Relaxed structures from a DFT study of an As dangling bond (backed by two Ga and one As) near the interface of Al2O3 on As-terminated GaAs(001)

They can include metastable forms and reference structures, such as a clean host or a free molecule. Learned potentials proposed many of the starting structures, and made any amorphous part.

A reaction's end (Al56As56Ga48H5O78, charge -1), relaxed in r2SCAN:
243
Lattice="11.3358 0 0 0 11.3358 0 -0.0883 -0.3394 31.3893" pbc="T T T"
As 9.632 3.451 0.075
As 3.651 3.534 0.266
As 1.152 6.538 0.292
As 7.531 7.277 0.323
As 0.88 0.383 0.387
H 0.082 5.479 0.5
As 10.326 10.005 0.552
As 4.861 10.129 0.733
As 6.567 0.569 0.929
Ga 8.574 5.258 1.421
Ga 11.17 2.494 1.648
Ga 2.713 5.256 1.714
Ga 5.38 2.662 1.763
Ga 0.042 8.045 1.836
Ga 5.895 8.15 1.888
Ga 2.763 10.991 1.895
Ga 8.581 10.915 2.09
As 7.079 3.939 3.029
As 4.244 6.711 3.081
As 9.843 6.652 3.142
As 1.329 3.822 3.175
As 4.132 1.137 3.295
As 9.944 1.129 3.317
As 1.447 9.461 3.271
As 7.149 9.508 3.462
Ga 5.658 5.291 4.528
Ga 8.417 2.535 4.607
Ga 11.277 5.262 4.582
Ga 2.869 8.04 4.647
Ga 2.721 2.506 4.707
Ga 8.549 8.012 4.74
Ga 0.009 10.938 4.663
Ga 5.612 11.004 4.684
As 4.24 3.903 6.027
As 1.398 6.645 6.032
As 1.387 1.014 6.107
As 7.06 1.075 6.056
As 9.868 3.886 6.055
As 7.04 6.642 6.074
As 4.224 9.523 6.063
As 9.945 9.506 6.082
Ga 11.279 2.436 7.479
Ga 5.632 2.473 7.475
Ga 2.818 5.27 7.482
Ga 8.47 5.263 7.509
Ga 0.017 8.082 7.485
Ga 5.649 8.107 7.478
Ga 2.816 10.929 7.515
Ga 8.487 10.943 7.463
As 4.25 1.024 8.9
As 9.891 1.011 8.905
As 1.395 3.834 8.885
As 7.063 3.845 8.914
As 4.226 6.696 8.896
As 9.901 6.691 8.899
As 1.407 9.49 8.916
As 7.077 9.516 8.886
Ga 2.817 2.424 10.326
Ga 8.477 2.422 10.338
Ga -0.022 5.253 10.306
Ga 5.662 5.29 10.309
Ga 8.473 8.091 10.339
Ga 5.677 10.939 10.327
Ga 11.304 10.898 10.321
Ga 2.814 8.084 10.352
As 1.401 0.972 11.714
As 4.267 3.867 11.705
As 9.866 3.888 11.732
As 1.394 6.631 11.749
As 4.252 9.509 11.721
As 7.103 0.996 11.764
As 7.053 6.677 11.774
As 9.879 9.495 11.759
Ga 11.265 2.402 13.063
Ga 5.706 2.478 13.137
Ga 8.426 5.235 13.246
Ga 2.887 5.273 13.172
Ga 11.282 8.034 13.152
Ga 5.615 8.093 13.197
Ga 2.85 10.908 13.162
Ga 8.502 10.917 13.245
As 1.637 3.543 14.407
As 4.287 1.066 14.486
As 1.42 9.397 14.493
As 9.978 1.024 14.579
As 9.829 6.699 14.646
As 7.023 9.48 14.625
As 7.047 3.817 14.691
As 4.258 6.664 14.677
H 0.77 4.531 15.199
Ga 0.143 10.886 15.912
Ga 5.657 11.032 15.952
Ga 8.511 2.356 16.08
Ga 2.691 7.987 16.067
Ga 8.482 8.186 16.142
Ga 3.03 2.356 16.178
Ga 5.445 5.061 16.182
Ga 10.962 5.393 16.365
As 9.599 10.073 17.136
As 3.694 10.075 17.178
As 1.865 0.507 17.41
As 6.985 6.677 17.508
As 7.061 0.94 17.556
As 10.025 3.559 17.56
As 3.964 3.941 17.649
As 1.333 6.565 17.638
H 5.984 2.026 17.74
H 0.333 7.715 17.76
Al 8.62 5.238 18.631
Al 10.063 9.858 19.413
Al 4.262 10.296 19.511
O 9.717 6.156 19.666
Al 6.412 7.435 19.728
O 10.923 8.365 20.016
O 5.317 0.34 20.061
O 5.121 8.793 20.066
O 8.448 10.177 20.13
Al 7.282 0.165 20.233
O 8.167 4.397 20.203
O 2.31 7.638 20.244
O 2.609 10.394 20.209
O 2.706 2.036 20.251
Al 1.484 0.622 20.388
Al 1.233 9.143 20.406
O 0.079 10.692 20.395
Al 4.439 1.864 20.484
O 5.504 3.297 20.461
Al 1.532 5.986 20.465
O 5.148 6.303 20.454
O 8.254 1.648 20.557
O 0.249 1.998 20.584
O 0.337 4.657 20.572
O 2.831 4.743 20.724
Al 3.987 7.608 20.735
Al 7.244 3.107 20.843
O 7.762 7.791 20.793
Al 1.53 3.33 20.889
Al 9.896 4.792 20.902
Al 9.603 7.457 20.917
Al 4.572 4.74 21.092
Al 9.985 1.7 21.272
Al 7.885 9.287 21.852
O 9.701 3.305 22.07
O 9.733 6.089 22.148
O 7.204 10.961 22.097
O 9.61 8.936 22.174
O 1.087 9.121 22.181
O 1.761 0.652 22.267
O 4.402 1.727 22.289
O 1.338 6.404 22.344
Al 10.943 10.158 22.372
O 10.141 0.437 22.486
O 3.802 7.741 22.469
O 7.017 2.949 22.618
O 1.492 3.477 22.83
O 4.818 4.565 22.822
Al 3.404 0.429 22.971
Al 2.075 7.91 22.959
O 4.142 10.28 22.995
O 6.697 8.568 23.175
Al 4.954 8.849 23.277
Al 5.427 2.643 23.405
Al 8.581 3.098 23.422
Al 1.358 1.846 23.532
Al 1.321 5.121 23.55
Al 7.511 0.266 23.725
Al 9.539 5.977 23.859
O 8.643 1.583 24.233
O 11.197 10.361 24.182
O 6.011 0.97 24.35
O 8.518 4.55 24.375
Al 10.05 0.442 24.505
O 2.757 1.178 24.467
Al 4.585 5.09 24.547
O 2.734 5.651 24.523
O 8.757 7.415 24.459
O -0.021 1.832 24.576
O 11.122 5.41 24.563
O 2.055 8.468 24.641
O 8.65 10.453 24.553
Al 6.744 7.698 24.816
O 4.949 3.356 24.921
O 4.94 8.272 24.95
O 6.291 5.963 25.015
Al 9.123 8.926 25.317
Al 0.787 9.521 25.355
Al 7.516 4.936 25.832
Al 3.478 9.032 25.782
Al 5.62 0.394 25.979
O 4.258 10.621 25.959
Al 2.864 0.566 26.144
Al -0.002 2.017 26.346
Al 2.693 6.074 26.307
O 7.586 8.545 26.263
O 10.736 8.774 26.272
O 1.922 10.356 26.348
O 4.103 5.066 26.443
Al 10.841 5.12 26.359
O 10.315 0.558 26.492
O 9.039 5.644 26.618
Al 4.723 3.423 26.693
O 4.469 1.549 26.819
O 1.713 1.875 26.809
O 6.992 0.089 26.922
O 10.652 3.501 26.916
O 6.553 3.876 26.945
O 1.101 5.663 26.941
O 3.151 7.704 26.943
Al 7.733 8.412 27.985
Al 11.131 8.717 28.082
Al 10.344 0.361 28.258
O 3.763 3.177 28.406
Al 8.872 5.657 28.399
Al 1.729 2.378 28.549
O 7.452 6.744 28.494
Al 6.951 0.16 28.636
O 9.427 8.63 28.609
O 0.208 10.376 28.645
Al 4.452 1.419 28.722
O 11.208 1.813 28.744
Al 6.817 3.591 28.713
O 1.041 7.645 28.677
Al 2.967 7.722 28.736
O 10.553 5.509 28.809
O 8.491 4.021 28.871
Al 1.043 5.762 28.883
O 5.151 -0.219 28.995
O 6.243 1.951 28.98
O 8.818 0.045 29.101
O 2.669 0.912 29.064
Al 10.568 3.573 29.131
O 1.096 3.919 29.141
O 2.909 5.922 29.072
O 7.129 9.551 29.22
O 4.86 7.805 29.266
O 5.662 4.877 29.377
O 2.954 9.445 29.357
Al 1.762 10.763 29.545
Al 3.901 4.509 29.618
Al 6.119 6.579 29.727
Al 4.768 9.56 29.722
Al 8.825 9.762 29.937
H 6.864 0.395 30.863

A reaction's end (Al56As56Ga48H5O78, charge -1), relaxed in r2SCAN:
243
Lattice="11.3358 0 0 0 11.3358 0 -0.0883 -0.3394 31.3893" pbc="T T T"
As 9.584 3.448 0.205
As 3.642 3.56 0.278
As 1.169 6.581 0.315
As 7.525 7.307 0.344
As 0.869 0.404 0.399
H 0.097 5.523 0.521
As 10.313 10.027 0.563
As 4.849 10.152 0.737
As 6.556 0.592 0.936
Ga 8.549 5.31 1.488
Ga 11.179 2.507 1.723
Ga 2.717 5.285 1.732
Ga 5.371 2.688 1.774
Ga 0.04 8.075 1.858
Ga 5.885 8.18 1.903
Ga 2.754 11.017 1.909
Ga 8.569 10.94 2.099
As 7.058 3.965 3.061
As 4.239 6.742 3.101
As 1.335 3.858 3.206
As 9.843 6.692 3.177
As 4.125 1.165 3.309
As 1.44 9.492 3.293
As 9.93 1.139 3.352
As 7.138 9.538 3.478
Ga 8.406 2.564 4.631
Ga 5.643 5.325 4.555
Ga 11.272 5.293 4.614
Ga 2.719 2.533 4.731
Ga 2.862 8.07 4.666
Ga 0.001 10.961 4.693
Ga 5.603 11.035 4.701
Ga 8.538 8.05 4.765
As 1.376 1.048 6.127
As 7.048 1.108 6.078
As 4.227 3.94 6.051
As 9.855 3.917 6.078
As 1.395 6.678 6.057
As 7.028 6.677 6.094
As 9.933 9.538 6.109
As 4.215 9.556 6.081
Ga 5.621 2.513 7.492
Ga 11.268 2.47 7.501
Ga 2.81 5.303 7.516
Ga 8.452 5.297 7.53
Ga 0.011 8.116 7.504
Ga 5.639 8.144 7.499
Ga 2.805 10.963 7.532
Ga 8.477 10.981 7.487
As 9.88 1.049 8.93
As 4.233 1.07 8.909
As 1.378 3.867 8.911
As 7.04 3.885 8.938
As 4.223 6.737 8.924
As 9.893 6.724 8.906
As 1.395 9.53 8.933
As 7.064 9.556 8.906
Ga 11.295 5.293 10.326
Ga 8.474 8.128 10.342
Ga 11.297 10.938 10.346
Ga 5.66 10.995 10.329
Ga 2.8 2.455 10.351
Ga 8.463 2.468 10.352
Ga 5.645 5.328 10.351
Ga 2.802 8.126 10.37
As 1.389 1.007 11.746
As 4.215 3.92 11.736
As 9.849 3.923 11.75
As 4.234 9.578 11.725
As 7.085 1.042 11.775
As 1.379 6.676 11.755
As 7.08 6.712 11.79
As 9.871 9.527 11.771
Ga 5.679 2.536 13.123
Ga 11.267 2.458 13.083
Ga 5.647 8.178 13.141
Ga 2.793 5.283 13.223
Ga 11.258 8.051 13.169
Ga 2.825 10.94 13.206
Ga 8.49 10.951 13.238
Ga 8.475 5.306 13.299
As 4.269 1.143 14.499
As 1.361 3.773 14.527
As 1.399 9.398 14.537
As 9.955 1.061 14.558
As 4.237 6.789 14.564
As 7.038 9.509 14.63
As 7.029 3.86 14.687
As 9.95 6.676 14.739
Ga 0.123 10.934 15.91
Ga 5.647 11.074 15.93
Ga 2.843 2.468 16.011
Ga 5.476 5.277 16.023
Ga 8.513 2.393 16.076
Ga 0.027 5.087 16.1
Ga 2.71 7.97 16.107
Ga 8.552 8.194 16.128
As 9.565 10.137 17.133
As 3.691 10.117 17.151
As 1.876 0.56 17.386
As 7.035 0.986 17.544
As 10.046 3.576 17.5
As 3.767 4.288 17.462
As 1.882 6.021 17.534
As 7.026 6.693 17.479
H 5.937 2.068 17.724
H 0.985 3.297 18.638
H 1.741 3.287 18.648
Al 8.661 5.217 18.568
Al 10.066 9.843 19.389
Al 4.267 10.264 19.482
O 9.736 6.122 19.628
Al 6.409 7.4 19.698
O 10.932 8.33 19.929
O 5.115 8.751 20.022
O 5.336 0.287 20.079
O 8.171 4.367 20.148
O 8.444 10.149 20.112
O 2.307 7.592 20.187
O 2.612 10.34 20.176
Al 7.285 0.132 20.254
O 2.758 1.955 20.268
Al 1.513 0.561 20.404
O 5.494 3.244 20.415
Al 1.56 5.929 20.408
O 5.147 6.261 20.428
Al 1.234 9.088 20.363
O 0.089 10.649 20.386
O 8.257 1.614 20.555
Al 4.468 1.788 20.559
O 0.276 1.939 20.606
O 0.339 4.63 20.581
O 2.85 4.675 20.693
Al 3.98 7.571 20.695
Al 7.253 3.083 20.811
Al 1.542 3.285 20.827
O 7.762 7.758 20.755
Al 9.897 4.763 20.868
Al 9.611 7.425 20.86
Al 4.58 4.698 21.081
Al 9.993 1.662 21.266
Al 7.892 9.241 21.831
O 9.704 3.275 22.042
O 9.716 6.066 22.103
O 9.622 8.887 22.118
O 1.09 9.065 22.14
O 7.208 10.918 22.095
O 1.806 0.583 22.269
O 4.432 1.692 22.332
O 1.379 6.364 22.296
Al 10.951 10.103 22.336
O 3.809 7.714 22.43
O 10.135 0.374 22.455
O 7.023 2.944 22.593
O 1.52 3.44 22.8
O 4.826 4.533 22.815
Al 2.084 7.871 22.933
Al 3.437 0.386 23.007
O 4.18 10.243 22.991
O 6.709 8.517 23.155
Al 4.968 8.797 23.257
Al 5.457 2.631 23.423
Al 8.591 3.082 23.403
Al 1.394 1.812 23.49
Al 1.344 5.09 23.503
Al 7.51 0.234 23.721
Al 9.546 5.97 23.813
O 8.654 1.552 24.191
O 11.177 10.279 24.152
Al 10.053 0.387 24.447
O 6.025 0.955 24.355
O 8.54 4.536 24.359
O 8.774 7.398 24.447
O 2.773 1.162 24.474
O 0.001 1.731 24.495
Al 4.599 5.074 24.547
O 11.144 5.435 24.494
O 2.738 5.623 24.51
O 8.646 10.421 24.541
O 2.067 8.439 24.613
Al 6.762 7.673 24.811
O 4.991 3.35 24.934
O 4.949 8.236 24.934
O 6.316 5.939 25.011
Al 9.139 8.903 25.317
Al 0.791 9.48 25.336
Al 7.549 4.919 25.831
Al 3.485 9.006 25.763
Al 5.617 0.379 25.982
O 4.262 10.597 25.951
Al 2.862 0.542 26.15
Al 0 1.981 26.242
Al 10.858 5.09 26.267
Al 2.686 6.053 26.297
O 7.601 8.517 26.263
O 10.745 8.756 26.274
O 1.923 10.326 26.322
O 4.109 5.059 26.43
O 10.322 0.536 26.473
O 9.074 5.629 26.626
Al 4.745 3.422 26.708
O 10.663 3.467 26.686
O 4.458 1.532 26.813
O 1.678 1.824 26.82
O 6.988 0.07 26.922
O 1.083 5.648 26.935
O 3.144 7.687 26.932
O 6.58 3.88 26.961
Al 7.748 8.398 27.99
Al 11.137 8.735 28.082
Al 10.322 0.389 28.245
O 3.828 3.19 28.397
Al 8.898 5.62 28.403
O 7.484 6.729 28.511
Al 6.94 0.157 28.635
Al 1.618 2.342 28.553
O 9.435 8.646 28.612
O 0.205 10.404 28.644
Al 4.44 1.429 28.72
Al 6.826 3.585 28.732
O 1.031 7.637 28.669
Al 2.958 7.714 28.729
O 11.128 1.862 28.788
O 8.505 3.995 28.916
O 10.552 5.467 28.914
Al 1.032 5.744 28.866
O 5.135 -0.218 28.996
O 6.248 1.941 28.98
O 8.805 0.053 29.099
O 2.643 0.931 29.076
O 2.898 5.911 29.057
O 1.093 3.903 29.189
O 7.128 9.545 29.216
O 4.858 7.801 29.268
Al 10.552 3.59 29.389
O 5.677 4.882 29.396
O 2.943 9.442 29.355
Al 3.91 4.51 29.614
Al 1.757 10.766 29.561
Al 6.133 6.583 29.736
Al 4.758 9.558 29.723
Al 8.822 9.773 29.935
H 6.853 0.413 30.869

A reaction's end (Al56As56Ga48H5O78, charge -1), relaxed in HSE06:
243
Lattice="11.3358 0 0 0 11.3358 0 -0.0883 -0.3394 31.3893" pbc="T T T"
As 9.627 3.48 0.035
As 3.625 3.535 0.26
As 1.109 6.522 0.256
As 7.546 7.336 0.303
As 0.862 0.405 0.377
H 0.044 5.469 0.514
As 10.329 10.042 0.55
As 4.857 10.162 0.738
As 6.555 0.589 0.916
Ga 8.578 5.299 1.389
Ga 11.163 2.545 1.628
Ga 5.378 2.693 1.748
Ga 2.707 5.287 1.69
Ga 0.036 8.075 1.799
Ga 5.897 8.182 1.879
Ga 2.752 11.027 1.885
Ga 8.574 10.952 2.081
As 7.076 3.985 2.996
As 4.234 6.75 3.054
As 9.837 6.692 3.116
As 1.321 3.867 3.159
As 1.435 9.493 3.245
As 4.125 1.176 3.276
As 9.94 1.176 3.294
As 7.141 9.549 3.452
Ga 5.652 5.334 4.505
Ga 8.41 2.587 4.585
Ga 11.269 5.313 4.569
Ga 2.863 8.085 4.628
Ga 0.003 10.982 4.64
Ga 2.716 2.551 4.692
Ga 8.548 8.054 4.725
Ga 5.602 11.051 4.67
As 7.05 1.132 6.035
As 9.853 3.941 6.038
As 4.234 3.955 6.006
As 1.386 6.704 6.014
As 4.21 9.575 6.045
As 1.376 1.064 6.088
As 7.028 6.69 6.053
As 9.938 9.558 6.063
Ga 8.48 11.003 7.441
Ga 5.627 2.531 7.465
Ga 11.27 2.496 7.461
Ga 2.809 5.328 7.46
Ga 8.454 5.317 7.503
Ga 0.011 8.146 7.478
Ga 5.638 8.162 7.458
Ga 2.806 10.986 7.505
As 4.236 1.089 8.887
As 9.877 1.077 8.885
As 1.385 3.902 8.862
As 7.044 3.906 8.917
As 4.21 6.757 8.875
As 9.892 6.75 8.883
As 1.393 9.563 8.916
As 7.063 9.581 8.858
Ga 2.807 2.505 10.312
Ga 8.476 2.487 10.333
Ga -0.028 5.319 10.299
Ga 5.626 5.354 10.31
Ga 2.801 8.141 10.339
Ga 8.46 8.16 10.311
Ga 5.669 11.005 10.308
Ga 11.294 10.992 10.323
As 1.383 1.093 11.711
As 4.22 3.95 11.725
As 9.876 3.942 11.727
As 1.386 6.7 11.745
As 7.041 6.746 11.744
As 4.244 9.572 11.699
As 9.854 9.577 11.728
As 7.087 1.065 11.753
Ga -0.03 2.532 13.137
Ga 5.692 2.563 13.115
Ga 11.239 8.104 13.115
Ga 2.836 11.004 13.098
Ga 2.804 5.309 13.23
Ga 8.443 5.326 13.202
Ga 5.624 8.169 13.172
Ga 8.487 10.986 13.234
As 4.275 1.133 14.448
As 1.392 9.522 14.405
As 9.97 1.089 14.562
As 1.393 3.864 14.62
As 9.855 6.728 14.616
As 4.241 6.756 14.64
As 7.023 9.54 14.626
As 7.095 3.868 14.657
Ga 0.12 10.945 15.902
Ga 5.649 11.109 15.94
Ga 2.869 2.412 15.992
Ga 11.269 5.271 16.046
Ga 2.643 8.113 15.954
Ga 8.583 2.43 16.112
Ga 5.558 5.211 16.054
Ga 8.531 8.216 16.103
As 9.554 10.149 17.125
As 3.672 10.163 17.125
As 1.859 0.574 17.391
As 1.019 7.026 17.405
As 10.146 3.648 17.506
As 4.204 3.8 17.505
As 7.056 6.686 17.504
As 7.093 0.973 17.56
H 3.101 4.838 17.607
H 6.034 2.059 17.81
H 2.015 6.055 18.041
Al 8.696 5.216 18.602
Al 10.024 9.827 19.394
Al 4.224 10.259 19.463
O 9.717 6.122 19.72
Al 6.387 7.395 19.716
O 10.85 8.345 20.023
O 5.06 8.732 20.008
O 5.29 0.288 20.068
O 8.409 10.13 20.127
Al 7.269 0.133 20.224
O 8.181 4.341 20.171
O 2.567 10.302 20.171
O 2.712 1.988 20.267
O 2.239 7.491 20.264
Al 1.473 0.562 20.385
O 5.116 6.256 20.448
Al 1.175 9.061 20.362
O 0.054 10.653 20.392
Al 4.436 1.801 20.538
O 5.492 3.245 20.472
O 8.254 1.602 20.567
O 0.252 1.957 20.604
O 0.35 4.629 20.624
Al 3.944 7.56 20.708
Al 7.252 3.067 20.829
O 2.839 4.676 20.776
Al 1.543 5.909 20.757
O 7.721 7.753 20.806
Al 1.523 3.262 20.928
Al 9.881 4.76 20.924
Al 9.564 7.423 20.945
Al 4.587 4.694 21.128
Al 9.979 1.658 21.277
Al 7.861 9.259 21.847
O 9.693 3.264 22.069
O 7.19 10.93 22.1
O 9.731 6.049 22.189
O 9.576 8.902 22.188
O 1.057 9.056 22.151
O 1.767 0.615 22.271
O 4.399 1.688 22.326
O 3.778 7.721 22.444
Al 10.922 10.112 22.356
O 10.143 0.4 22.491
O 1.335 6.361 22.494
O 7.012 2.91 22.607
O 4.831 4.527 22.849
O 1.476 3.441 22.879
Al 3.397 0.391 22.999
Al 2.073 7.916 22.984
O 4.113 10.234 23.011
O 6.68 8.54 23.18
Al 4.94 8.811 23.277
Al 5.437 2.609 23.423
Al 8.571 3.06 23.416
Al 1.342 1.794 23.547
Al 7.51 0.231 23.725
Al 1.309 5.057 23.682
Al 9.535 5.927 23.906
O 8.641 1.545 24.224
O 11.194 10.319 24.173
O 6.015 0.935 24.358
O 8.495 4.502 24.374
Al 10.046 0.402 24.501
O 2.739 1.137 24.481
O 8.748 7.379 24.47
O -0.031 1.791 24.596
Al 4.597 5.051 24.578
O 11.102 5.359 24.647
O 2.754 5.588 24.581
O 8.65 10.424 24.556
O 2.054 8.463 24.653
Al 6.742 7.668 24.817
O 4.962 3.32 24.939
O 4.929 8.237 24.946
O 6.285 5.934 25.016
Al 9.118 8.895 25.314
Al 0.778 9.506 25.369
Al 7.497 4.893 25.828
Al 3.477 9.006 25.786
Al 5.611 0.366 25.986
O 4.25 10.596 25.962
Al 2.857 0.538 26.16
O 7.581 8.525 26.259
O 10.73 8.75 26.276
Al -0.012 1.976 26.367
Al 2.73 6.032 26.358
O 1.915 10.333 26.36
O 10.31 0.519 26.503
O 4.145 5.037 26.472
Al 10.828 5.107 26.476
O 8.996 5.603 26.606
Al 4.735 3.386 26.712
O 4.459 1.518 26.825
O 1.706 1.85 26.817
O 6.98 0.064 26.928
O 10.636 3.454 26.965
O 6.554 3.839 26.956
O 1.138 5.613 26.956
O 3.161 7.682 26.951
Al 7.729 8.404 27.981
Al 11.124 8.691 28.088
Al 10.337 0.321 28.267
O 3.778 3.155 28.41
Al 8.836 5.643 28.38
O 7.436 6.74 28.487
Al 6.943 0.132 28.638
Al 1.72 2.348 28.558
O 9.42 8.609 28.611
Al 4.451 1.398 28.727
O 11.214 1.768 28.743
Al 6.806 3.575 28.727
O 10.554 5.499 28.658
O 1.041 7.621 28.669
Al 2.961 7.71 28.742
O 0.203 10.344 28.654
O 8.472 4.021 28.88
Al 1.053 5.739 28.885
O 5.144 -0.238 28.998
O 6.238 1.93 28.983
O 8.81 0.018 29.104
O 2.668 0.893 29.068
Al 10.565 3.536 29.066
O 1.082 3.894 29.132
O 2.914 5.904 29.067
O 7.124 9.538 29.21
O 4.843 7.798 29.282
O 5.665 4.87 29.393
O 2.939 9.429 29.371
Al 3.907 4.492 29.618
Al 1.752 10.75 29.554
Al 6.113 6.581 29.733
Al 4.749 9.55 29.735
Al 8.81 9.735 29.945
H 6.85 0.411 30.851

A reaction's end (Al56As56Ga48H5O78, charge -1), relaxed in HSE06:
243
Lattice="11.3358 0 0 0 11.3358 0 -0.0883 -0.3394 31.3893" pbc="T T T"
As 9.571 3.456 0.184
As 3.624 3.564 0.265
As 1.137 6.562 0.294
As 7.527 7.337 0.337
As 0.848 0.405 0.393
H 0.067 5.506 0.523
As 10.308 10.044 0.555
As 4.839 10.162 0.735
As 6.535 0.592 0.932
Ga 8.538 5.324 1.469
Ga 11.165 2.522 1.713
Ga 2.703 5.293 1.718
Ga 5.356 2.698 1.764
Ga 0.023 8.077 1.834
Ga 5.87 8.182 1.895
Ga 2.737 11.021 1.902
Ga 8.552 10.946 2.091
As 7.045 3.975 3.048
As 4.22 6.748 3.093
As 1.322 3.866 3.197
As 9.825 6.699 3.165
As 9.914 1.147 3.342
As 4.108 1.171 3.298
As 1.417 9.495 3.281
As 7.118 9.546 3.47
Ga 5.624 5.327 4.548
Ga 8.385 2.569 4.623
Ga 11.252 5.298 4.606
Ga 2.698 2.534 4.727
Ga 2.84 8.075 4.661
Ga 5.581 11.04 4.694
Ga 11.315 10.964 4.685
Ga 8.517 8.054 4.758
As 4.204 3.945 6.048
As 1.352 1.051 6.125
As 7.025 1.113 6.075
As 9.833 3.922 6.074
As 1.37 6.683 6.054
As 7.005 6.681 6.091
As 9.909 9.544 6.107
As 4.191 9.562 6.078
Ga 5.595 2.515 7.493
Ga 11.241 2.473 7.503
Ga 2.783 5.307 7.517
Ga 8.427 5.298 7.531
Ga -0.017 8.118 7.505
Ga 5.613 8.147 7.498
Ga 2.779 10.966 7.534
Ga 8.449 10.984 7.488
As 4.205 1.073 8.915
As 9.85 1.051 8.935
As 1.35 3.872 8.916
As 7.012 3.887 8.942
As 4.195 6.74 8.928
As 9.863 6.728 8.913
As 1.368 9.532 8.937
As 7.034 9.56 8.911
Ga 11.264 5.296 10.337
Ga 5.629 10.996 10.341
Ga 2.771 2.46 10.359
Ga 8.429 2.467 10.362
Ga 5.614 5.328 10.359
Ga 2.773 8.128 10.378
Ga 8.436 8.127 10.351
Ga 11.265 10.936 10.351
As 4.2 9.58 11.743
As 1.357 1.009 11.751
As 7.051 1.042 11.792
As 4.189 3.919 11.752
As 9.809 3.928 11.761
As 1.355 6.677 11.769
As 7.039 6.713 11.807
As 9.834 9.527 11.779
Ga 11.229 2.454 13.085
Ga 5.648 2.535 13.15
Ga 2.769 5.283 13.243
Ga 11.221 8.05 13.172
Ga 5.606 8.176 13.168
Ga 2.793 10.953 13.221
Ga 8.429 5.303 13.318
Ga 8.452 10.946 13.258
As 4.229 1.148 14.533
As 1.327 3.767 14.526
As 1.347 9.42 14.54
As 9.915 1.066 14.571
As 4.196 6.788 14.608
As 6.994 3.856 14.729
As 9.918 6.668 14.744
As 7.004 9.501 14.657
Ga 0.072 10.944 15.931
Ga 2.781 2.469 16.039
Ga 5.606 11.064 15.956
Ga 8.496 2.391 16.12
Ga -0.033 5.05 16.095
Ga 5.434 5.268 16.073
Ga 2.606 7.964 16.101
Ga 8.534 8.182 16.142
As 9.504 10.154 17.145
As 3.625 10.125 17.166
As 1.83 0.566 17.418
As 10.097 3.509 17.539
As 3.664 4.289 17.499
As 1.774 5.989 17.535
As 7.075 6.643 17.503
As 7.007 0.972 17.57
H 5.912 2.056 17.761
H 4.253 7.59 18.135
H 4.212 6.843 18.206
Al 8.721 5.187 18.572
Al 10.063 9.85 19.394
Al 4.273 10.28 19.495
O 9.773 6.117 19.637
Al 6.437 7.404 19.713
O 10.938 8.345 19.922
O 5.326 0.312 20.086
O 5.146 8.778 20.05
O 8.444 10.156 20.121
O 2.751 2.003 20.237
O 8.206 4.363 20.155
O 2.317 7.599 20.187
O 2.615 10.356 20.179
Al 7.289 0.143 20.256
Al 1.515 0.584 20.377
O 5.509 3.265 20.417
Al 1.579 5.928 20.392
Al 1.24 9.101 20.36
O 0.092 10.66 20.381
Al 4.463 1.819 20.547
O 5.178 6.278 20.466
O 8.27 1.62 20.556
O 0.289 1.959 20.603
O 0.375 4.613 20.555
O 2.871 4.692 20.72
Al 3.997 7.586 20.683
Al 7.271 3.09 20.808
O 7.79 7.761 20.762
Al 1.564 3.292 20.89
Al 9.929 4.761 20.872
Al 9.631 7.427 20.862
Al 4.601 4.715 21.099
Al 10.008 1.671 21.262
Al 7.908 9.252 21.826
O 9.723 3.279 22.046
O 9.746 6.066 22.106
O 9.636 8.894 22.114
O 1.096 9.075 22.133
O 7.218 10.926 22.093
O 1.826 0.614 22.25
O 4.429 1.719 22.323
O 1.384 6.369 22.294
Al 10.959 10.112 22.325
O 3.815 7.735 22.418
O 10.152 0.384 22.45
O 7.035 2.95 22.586
O 1.523 3.45 22.819
O 4.844 4.53 22.827
Al 2.094 7.879 22.915
Al 3.449 0.403 22.996
O 4.186 10.26 22.992
O 6.717 8.53 23.151
Al 4.976 8.815 23.247
Al 5.464 2.652 23.412
Al 8.601 3.087 23.396
Al 1.399 1.812 23.49
Al 1.351 5.108 23.509
Al 7.519 0.244 23.715
Al 9.555 5.971 23.815
O 11.183 10.284 24.141
O 8.665 1.557 24.181
O 6.032 0.963 24.343
Al 10.061 0.39 24.433
O 8.544 4.54 24.352
O 8.783 7.402 24.439
O 2.775 1.165 24.466
O 0.009 1.731 24.493
O 11.151 5.437 24.499
O 2.749 5.627 24.508
O 8.656 10.43 24.532
Al 4.61 5.075 24.555
O 2.072 8.443 24.598
Al 6.767 7.684 24.8
O 5.011 3.355 24.934
O 4.957 8.252 24.923
O 6.321 5.952 25.008
Al 9.147 8.91 25.302
Al 0.798 9.482 25.319
Al 3.487 9.015 25.747
Al 7.552 4.928 25.822
O 4.261 10.607 25.942
Al 5.613 0.389 25.967
Al 2.865 0.541 26.139
Al 0.005 1.979 26.239
Al 10.866 5.09 26.272
Al 2.694 6.059 26.292
O 7.616 8.522 26.25
O 10.753 8.765 26.261
O 1.932 10.322 26.303
O 4.114 5.06 26.42
O 10.326 0.542 26.47
O 9.078 5.623 26.616
Al 4.757 3.428 26.704
O 10.683 3.467 26.688
O 4.456 1.538 26.803
O 1.68 1.813 26.819
O 6.979 0.077 26.909
O 1.094 5.652 26.928
O 3.151 7.694 26.918
O 6.585 3.896 26.957
Al 7.763 8.405 27.976
Al 11.146 8.745 28.067
Al 10.325 0.395 28.237
O 3.858 3.199 28.388
Al 8.897 5.617 28.39
Al 1.609 2.334 28.548
O 7.496 6.74 28.503
Al 6.939 0.159 28.618
O 9.447 8.656 28.599
O 0.21 10.411 28.636
Al 4.447 1.437 28.706
Al 6.82 3.595 28.726
O 1.035 7.643 28.654
Al 2.958 7.723 28.713
O 11.131 1.864 28.786
O 8.495 4.006 28.916
O 10.556 5.461 28.885
Al 1.039 5.748 28.854
O 5.138 -0.211 28.993
O 6.253 1.945 28.967
O 2.902 5.921 29.049
O 8.806 0.061 29.084
O 2.647 0.941 29.076
O 1.101 3.903 29.175
O 7.141 9.553 29.195
O 4.857 7.816 29.262
O 2.938 9.448 29.349
Al 10.565 3.597 29.377
O 5.681 4.899 29.399
Al 3.916 4.518 29.604
Al 1.757 10.776 29.555
Al 6.139 6.602 29.725
Al 4.747 9.568 29.718
Al 8.827 9.783 29.916
H 6.829 0.418 30.867
